NiPtO3 (R-3), temperature: 300, mass of: Pt, mass: 58.7 / Boltzmann equation in r2SCAN+U, with Pt's mass set to 58.7 (remark: without scattering by spins) / directionally averaged κ_L at 300 K from the r2SCAN+U phonon BTE with one element's mass altered 24.93 W m-1 K-1 / largest principal value of the r2SCAN+U BTE lattice thermal conductivity tensor at 300 K after mass substitution on one element 27.41 W m-1 K-1 / lattice thermal conductivity along the least conductive direction at 300 K (BTE, r2SCAN+U, atomic mass of one element modified) 19.98 W m-1 K-1 / r²SCAN+U Boltzmann-transport phonon thermal conductivity anisotropy factor (maximum/minimum) at 300 K with one element's atomic mass altered 1.37 / r2SCAN+U BTE mean phonon thermal conductivity κ_ph at 300 K with no isotope disorder and the mass of one element substituted 25.40 W m-1 K-1 / a-axis phonon thermal conductivity κ_ph at T = 300 K (Boltzmann transport, r2SCAN with Hubbard U, one element's mass artificially changed) 27.41 W m-1 K-1